Simulation summary

Formula & Symmetry & Functional & Computed band gap [eV] \\
\hline
BNbO4 & F-43m & WC & 4.30 \\